At the r2SCAN, from the Fermi surface level, filled skutterudite CaOs4Sb12 in Im-3 shows a mean plasma frequency of 2.08 eV.

At the r2SCAN meta-GGA level, triclinic MnO2Rb in P-1 shows a net magnetic moment of 0.00 μB/atom.

At the r2SCAN+rVV10 level, orthorhombic Cd2MgSSe2 in Cmc2_1 shows a bulk modulus of 56 GPa.

According to r2SCAN meta-GGA, orthorhombic Si3SnTi2 in C222_1 has a depth of absorption at 30.4 nm by TDDFT of 19.3 nm, a depth of absorption at 58.4 nm by TDDFT of 64.1 nm, a reflectance at 30.4 nm by TDDFT of 0.39 % and a reflectance at 58.4 nm by TDDFT of 6.2 %.

At the r2SCAN+rVV10 level, cubic AsPdSb in P2_13 shows a formation energy of -0.35 eV/atom.

According to r2SCAN meta-GGA, tetragonal Ho4PdZn3 in P4/mmm has a bulk modulus of 75 GPa.

At the Boltzmann equation in r2SCAN level, orthorhombic O6Pd3Sr in Cmmm (remark: without scattering by electrons) shows a ratio of the best direction's lattice thermal conductivity to the worst's at 300 K by the Boltzmann equation in r2SCAN of 1.10, a lattice thermal conductivity in its worst direction at 300 K by the Boltzmann equation in r2SCAN of 33.54 W/(m K) and a mean lattice thermal conductivity in r2SCAN at 300 K of 35.3 W/(m K).

At the r2SCANh level, cubic Mn5PdS8 in F-43m shows a calculated band gap of 0.00 eV.

According to r2SCAN meta-GGA, tetragonal BeCdN4Si2 in I-4 has a shear modulus of 118 GPa and a Young's modulus of 297 GPa.

According to GGA-PBEsol, orthorhombic AlCoFe14 in Cmmm has a mean spin polarisation of a current that phonons alone scatter of 58 %, a largest spin polarisation along any direction of a current that phonons alone scatter of 65 %, a size of the mean spin polarisation of a current that phonons alone scatter of 58 % and a phonon-limited resistivity at 300 K along the best direction of 18.96 μΩ cm.

At the r2SCAN+DMFT at 600 K with a fixed double counting level, MnNiSi in P63/mmc (double counting: fixed, bands: r2scan, kelvin: 600) shows a resistivity's change with a tenth of the assumed scattering rate of 1 %, a paramagnet's power factor at 600 K by DMFT of 0.6 μW/(cm K²) and an electrons' thermal conductivity at 600 K by DMFT of 7.2 W/(m K).

At the r2SCAN meta-GGA level, orthorhombic Ni2Sc2Zn in Immm shows a product of λ and the phonons' mean square energy in r2SCAN, with any correction for spin-orbit coupling of 141 meV² and a logarithmic mean energy of the phonons that couple of 18.2 meV.

At the r2SCAN+rVV10 level, orthorhombic LiSbYb (1 1 2) in Pnma shows a work function of 3.46 eV.

At the HSE06 hybrid DFT level, orthorhombic InNaP2Se6 in Fdd2 shows a calculated least direct gap of 2.60 eV.

According to HSE06 hybrid DFT, thortveitite-type O7Si2Tm2 (remark: 4f levels left out) has a calculated band gap of 6.65 eV.

According to r2SCAN meta-GGA, trigonal AuIr2 (01-11) in P-3m1 has a work function of 5.47 eV.

According to r2SCAN meta-GGA, CaMn2O4 marokite has a density of 4.68 g/cm³, an energy above competing phases of -43 meV/atom and a cohesive energy of 5.34 eV/atom. Experimentally, it has a density of 4.64 g/cm³ (marokite, measured specific gravity).

At the Boltzmann equation in r2SCAN level, CuBe2GaS4 in I-4 (temperature: 300) shows a mean lattice thermal conductivity at 300 K by the Boltzmann equation in r2SCAN of 16.21 W/(m K), a lattice thermal conductivity in r2SCAN at 300 K in the worst direction of 16.19 W/(m K), a ratio of the lattice thermal conductivity in r2SCAN at 300 K in the best direction to that in the worst of 1, a mean width of the phonons, as a share of their frequency, in r2SCAN at 300 K of 0.9 % and a share of the lattice thermal conductivity that is tunnelling between modes at 300 K by the Boltzmann equation in r2SCAN of 0.58 %.

According to r2SCAN+rVV10, CuPt-type GaInP2 (11-20) has an ionization energy of 5.43 eV.

At the isotropic Eliashberg theory in r2SCAN level, rhombohedral Ga2S4Sc in R-3m shows a superconducting temperature by isotropic Eliashberg theory in r2SCAN of 2.1 K.

According to r2SCAN meta-GGA, hexagonal BaO12Sr2Y6 in P-6 has a bulk modulus of 122 GPa.

According to r2SCAN, with independent particles, tetragonal FePd4 in I4/m has a film's extinction coefficient k at 193 nm of 1.63 and a film's refractive index n at 193 nm of 0.97.

At the an optimally tuned hybrid (PBE-based) level, orthorhombic Tb2Te3 in Fddd (remark: 4f levels left out) shows a calculated excess of the least direct gap over the band gap, by the optimally tuned hybrid of 0.02 eV, a tuned share of exact exchange at short range of 38.1 % and a spread of the Wannier function that it's tuned on of 3.35 Å².

At the PBE0 level, BaBi2O6 in P-31m shows a formation energy of -1.34 eV/atom.

At the r2SCAN meta-GGA level, pyroxene-type BiGaO3 (0 1 0) shows a surface energy of 0.59 J/m2.

At the isotropic Eliashberg theory in r2SCAN level, monoclinic Ca3CuSr in P2_1/m shows a superconducting temperature by isotropic Eliashberg theory in r2SCAN of 0.0 K.

According to optB86b-vdW, Bi2SnTe4 in R-3m has a net magnetic moment of 0.00 μB/atom.

At the HSE06 hybrid DFT level, tetragonal Be2CaN2 in I4/mcm shows a calculated least direct gap of 3.79 eV.

According to r2SCAN meta-GGA, corundum-type Mg4Nb2O9 has a lattice thermal conductivity along a at 300 K by the Boltzmann equation in r2SCAN of 7.41 W/(m K), a lattice thermal conductivity along b at 300 K by the Boltzmann equation in r2SCAN of 7.41 W/(m K), a lattice thermal conductivity along c at 300 K by the Boltzmann equation in r2SCAN of 7.77 W/(m K), a free path beyond which half of the heat is carried at 300 K by the Boltzmann equation in r2SCAN of 48.5 nm, a mean lattice thermal conductivity with one isotope of each element at 300 K by the Boltzmann equation in r2SCAN of 7.60 W/(m K) and a share of the heat-carrying phonons' scattering that is by four-phonon collisions at 300 K by the Boltzmann equation in r2SCAN of 5.7 %.

At the r2SCAN meta-GGA level, La2CuAu2 in Immm shows a shear modulus of 15 GPa and a Young's modulus of 43 GPa.

At the r2SCAN+U level, Rb5GdMo4O16 in P2/m (remark: without scattering by spins) shows a lattice thermal conductivity along a at 300 K by the Boltzmann equation in r2SCAN+U of 0.65 W/(m K), a lattice thermal conductivity along b at 300 K by the Boltzmann equation in r2SCAN+U of 0.70 W/(m K), a lattice thermal conductivity along c at 300 K by the Boltzmann equation in r2SCAN+U of 0.72 W/(m K), a lattice thermal conductivity in its best direction at 300 K by the Boltzmann equation in r2SCAN+U of 0.72 W/(m K) and a mean lattice thermal conductivity with one isotope of each element at 300 K by the Boltzmann equation in r2SCAN+U of 0.69 W/(m K).

According to r2SCAN meta-GGA, monoclinic IrTa6W5 in C2/m has a phonon-limited resistivity at 300 K of 8.6 μΩ cm.